First-principles data

Formula & Symmetry & System & Functional & Remark & ΔE_form at ε_vol = -1.5% (hydrostatic), q = +3, E_F at VBM [meV] & ΔE_form at ε_vol = +1.5% (hydrostatic), q = +3, E_F at VBM [meV] & Strain-induced shift in formation energy under -2% in-plane biaxial strain on (001), q = +3, E_F = E_VBM [meV] & Strain-induced shift in formation energy under +2% in-plane biaxial strain on (001), q = +3, E_F = E_VBM [meV] & ΔE_f (q = +3, E_F = E_VBM) at -1% strain under uniaxial stress along [100] [meV] & ΔE_f (q = +3, E_F = E_VBM) at +1% strain under uniaxial stress along [100] [meV] \\
\hline
monoclinic hafnia & P2₁/c, monoclinic & nitrogen–indium complex (N(O)–In(Hf)), ground-state configuration in each charge state & HSE06 & the supercell may bias an open shell's anisotropy; not checked against measurements & 180 & -196 & -66 & -191 & 35 & -40 \\